Computed values

Task: estimate the HSE06 result for N incorporated on the Se sublattice in Ba₂P₂Se₆ [P2₁/c] (4e Wyckoff site, (x, y, z) = (0.15, 0.2, 0.96)).
Answer: (+/0) donor level above the valence band 0.39 eV, (+/0) donor level below the conduction band 2.75 eV, (0/-) acceptor level above the valence band 0.95 eV and (0/-) acceptor level below the conduction band 2.18 eV

Task: estimate the r2SCAN result for an O vacancy paired with an O vacancy in rutile GeO₂ (remark: at or just beyond a band edge in HSE06).
Answer: (0/2-) transition level above the valence band 3.11 eV

Task: estimate the r2SCAN with HSE06 band edges result for Cr on W's site in Ag2W2O7 [P-1] (site 2i at 0.23 0.25 0.72).
Answer: (0/-) acceptor level above the valence band 1.44 eV, (0/-) acceptor level below the conduction band 1.41 eV, (-/2-) double acceptor level above the valence band 2.47 eV and (-/2-) double acceptor level below the conduction band 0.38 eV

Task: estimate the DD-RSH-CAM result for a N vacancy in K₃P₆N₁₁ [P4₁32] (12d site (0.12, 0.2, 0.45)) (remark: further charges may be stable).
Answer: (+/0) donor level above the valence band 4.24 eV, (+/0) donor level below the conduction band 2.71 eV, (0/-) acceptor level above the valence band 4.60 eV, (0/-) acceptor level below the conduction band 2.35 eV, (-/2-) double acceptor level above the valence band 5.64 eV and (-/2-) double acceptor level below the conduction band 1.30 eV

Task: estimate the HSE06 result for the C interstitial in alpha-Si₃N₄ [P31c].
Answer: (4+/2+) transition level above the valence band 0.09 eV, (4+/2+) transition level below the conduction band 6.05 eV, (2+/+) double donor level above the valence band 1.56 eV, (2+/+) double donor level below the conduction band 4.58 eV, (+/0) donor level above the valence band 1.90 eV and (+/0) donor level below the conduction band 4.23 eV

Q: What does HSE06 give for N incorporated on the O sublattice in beta-MoMgO₄ (on the 4i (0.14, 0, 0.04) site)?
A: The (+/0) donor level above the valence band is 0.85 eV, the (+/0) donor level below the conduction band is 4.34 eV, the (0/-) acceptor level above the valence band is 1.93 eV and the (0/-) acceptor level below the conduction band is 3.27 eV.

Task: estimate the HSE06 result for C incorporated on the O sublattice in zircon-type ErPO₄ (remark: further charges may be stable; 4f levels left out).
Answer: (4+/2+) transition level above the valence band 1.53 eV, (4+/2+) transition level below the conduction band 6.56 eV, (2+/+) double donor level above the valence band 1.89 eV, (2+/+) double donor level below the conduction band 6.19 eV, (+/0) donor level above the valence band 2.51 eV and (+/0) donor level below the conduction band 5.57 eV

Q: What does HSE06 give for F incorporated on the O sublattice in thortveitite-type Y₂Si₂O₇ (on the 4i (0.38, 0, 0.71) site)?
A: The (+/-) transition level above the valence band is 5.41 eV and the (+/-) transition level below the conduction band is 1.19 eV.

Task: estimate the HSE06 result for the H interstitial in CuLiCO₃ [P2₁/c].
Answer: (+/0) donor level above the valence band 0.20 eV, (+/0) donor level below the conduction band 3.37 eV, (0/-) acceptor level above the valence band 1.60 eV and (0/-) acceptor level below the conduction band 1.96 eV

Task: estimate the HSE06 result for Zr incorporated on the Nd sublattice in BaNdGaO₄ (barium neodymium gallium oxide) [P2₁2₁2₁] (remark: 4f levels left out).
Answer: (+/-) transition level above the valence band 4.11 eV and (+/-) transition level below the conduction band 1.37 eV

Q: What does HSE06 give for Cl incorporated on the O sublattice in BaGa₄O₇ (barium gallium oxide) [Pmn2₁] (4b (0.13, 0.72, 0.86))?
A: The (+/0) donor level above the valence band is 4.55 eV and the (+/0) donor level below the conduction band is 0.03 eV.

Q: What does r2SCAN with HSE06 band edges give for Al incorporated on the Pb sublattice in Na₄PbO₄ (sodium lead oxide) [P1̄]?
A: The (0/-) acceptor level above the valence band is 2.19 eV and the (0/-) acceptor level below the conduction band is 0.62 eV.

Q: What does r2SCAN with HSE06 band edges give for Ge incorporated on the P sublattice in CdP₄ (cadmium phosphide) [P2₁/c] (4e Wyckoff site, (x, y, z) = (0.4, 0.6, 0.1))?
A: The (0/-) acceptor level above the valence band is 0.01 eV and the (0/-) acceptor level below the conduction band is 1.02 eV.

Q: What does r2SCAN give for a Se vacancy paired with a Se vacancy in zinc-blende ZnSe?
A: The (4+/2+) transition level above the valence band is 0.10 eV and the (2+/0) transition level above the valence band is 1.03 eV.

Q: What does r2SCAN with HSE06 band edges give for La incorporated on the Ca sublattice in barytocalcite BaCaC₂O₆ (remark: further charges may be stable)?
A: The (+/-) transition level above the valence band is 4.83 eV, the (+/-) transition level below the conduction band is 1.89 eV, the (-/2-) double acceptor level above the valence band is 5.76 eV, the (-/2-) double acceptor level below the conduction band is 0.96 eV, the (2-/3-) triple acceptor level above the valence band is 5.84 eV and the (2-/3-) triple acceptor level below the conduction band is 0.88 eV.

Task: estimate the DD-RSH-CAM result for a P vacancy in BaP₄Te₂ [Pnma] (4c site (0.38, 0.25, 0.12)) (remark: further charges may be stable).
Answer: (+/-) transition level above the valence band 1.11 eV and (+/-) transition level below the conduction band 0.61 eV

Task: estimate the HSE06 result for an O vacancy in PbUO₈Se₂ [Pmc2₁] (4c site (0.35, 0.35, 0.61)) (remark: further charges may be stable).
Answer: (2+/0) transition level above the valence band 2.01 eV and (2+/0) transition level below the conduction band 1.54 eV

Q: What does r2SCAN+rVV10 with HSE06 band edges give for In incorporated on the Sn sublattice in PbSnTe₂ (lead tin telluride) [R3m]?
A: The (+/-) transition level above the valence band is 0.28 eV and the (+/-) transition level below the conduction band is 0.25 eV.

Q: What does r2SCAN with HSE06 band edges give for a Si vacancy in InSiO₃ [P3̄1m] (remark: further charges may be stable)?
A: The (2-/3-) triple acceptor level above the valence band is 2.25 eV, the (2-/3-) triple acceptor level below the conduction band is 2.10 eV, the (3-/4-) transition level above the valence band is 2.57 eV and the (3-/4-) transition level below the conduction band is 1.79 eV.

Q: What does HSE06 give for Al incorporated on the Be sublattice in ZnBe₃Te₄ (zinc beryllium telluride) [P4̄3m]?
A: The (+/-) transition level above the valence band is 2.39 eV and the (+/-) transition level below the conduction band is 0.32 eV.

Task: estimate the HSE06 result for a Ba vacancy in ScCuBaTe₂Se [Cmcm].
Answer: (0/-) acceptor level above the valence band 0.01 eV, (0/-) acceptor level below the conduction band 1.00 eV, (-/2-) double acceptor level above the valence band 0.06 eV and (-/2-) double acceptor level below the conduction band 0.96 eV

Task: estimate the r2SCAN with HSE06 band edges result for Cr incorporated on the Li sublattice in Li₈PbO₆ (lithium lead oxide) [R3̄] (Wyck. 18f, x/a = 0.02, y/b = 0.37, z/c = 0.88) (remark: further charges may be stable).
Answer: (4+/3+) transition level above the valence band 0.51 eV, (4+/3+) transition level below the conduction band 3.57 eV, (3+/2+) triple donor level above the valence band 2.45 eV, (3+/2+) triple donor level below the conduction band 1.63 eV, (2+/+) double donor level above the valence band 2.68 eV and (2+/+) double donor level below the conduction band 1.40 eV

Task: estimate the HSE06 result for In incorporated on the Cd sublattice in CdAg₄Si₂S₇ [Cc] (remark: further charges may be stable).
Answer: (+/-) transition level above the valence band 1.75 eV and (+/-) transition level below the conduction band 0.63 eV

Q: What does r2SCAN with HSE06 band edges give for the H interstitial in VRuAs (vanadium ruthenium arsenide) [F4̄3m] (remark: further charges may be stable)?
A: The (+/-) transition level above the valence band is 1.14 eV and the (+/-) transition level below the conduction band is 0.03 eV.

Q: What does DD-RSH-CAM give for antisite Ga on the S sublattice in YGaS₃ (yttrium gallium sulfide) [Ama2] (4b (0.25, 0.07, 0.71)) (remark: further charges may be stable)?
A: The (3+/+) transition level above the valence band is 1.81 eV, the (3+/+) transition level below the conduction band is 1.74 eV, the (+/-) transition level above the valence band is 2.64 eV, the (+/-) transition level below the conduction band is 0.91 eV, the (-/2-) double acceptor level above the valence band is 3.19 eV and the (-/2-) double acceptor level below the conduction band is 0.37 eV.

Task: estimate the r2SCAN+rVV10 with HSE06 band edges result for Co incorporated on the Mg sublattice in B8 MgTe.
Answer: (+/0) donor level above the valence band 0.01 eV, (+/0) donor level below the conduction band 1.49 eV, (0/-) acceptor level above the valence band 1.08 eV and (0/-) acceptor level below the conduction band 0.42 eV

Task: estimate the r2SCAN with HSE06 band edges result for Ge incorporated on the B sublattice in Ag₃BO₃ [R3̄c].
Answer: (+/0) donor level above the valence band 1.06 eV, (+/0) donor level below the conduction band 1.16 eV, (0/-) acceptor level above the valence band 1.63 eV and (0/-) acceptor level below the conduction band 0.59 eV

Task: estimate the r2SCAN result for Ti on In's site next to a vacancy of In in bixbyite In2O3 [Ia-3] (remark: the host may rearrange around Ti_In–v_In(+2); the host may rearrange around Ti_In–v_In(+1)).
Answer: (2+/+) double donor level above the valence band -0.04 eV

Task: estimate the DD-RSH-CAM result for As on S's site in LaS2 [Pnma] (site 4c at 0.39 0.25 0.14) (remark: further charges may be stable).
Answer: (+/-) transition level above the valence band 0.59 eV and (+/-) transition level below the conduction band 0.83 eV

Q: What does HSE06 give for Cl incorporated on the S sublattice in Ta₂Ni₃S₈ (tantalum nickel sulfide) [Pbam] (4h site at (0.08, 0.36, 0.5)) (remark: further charges may be stable)?
A: The (+/0) donor level above the valence band is 0.62 eV and the (+/0) donor level below the conduction band is 0.46 eV.

Q: What does r2SCAN with HSE06 band edges give for Li incorporated on the Be sublattice in BeCN₂ [I4̄m2] (remark: further charges may be stable)?
A: The (0/-) acceptor level above the valence band is 0.99 eV and the (0/-) acceptor level below the conduction band is 4.01 eV.

Task: estimate the r2SCAN+rVV10 with HSE06 band edges result for Mg incorporated on the Al sublattice in Al₂SiTe [I4̄2d] (remark: further charges may be stable).
Answer: (0/-) acceptor level above the valence band 0.52 eV and (0/-) acceptor level below the conduction band 1.06 eV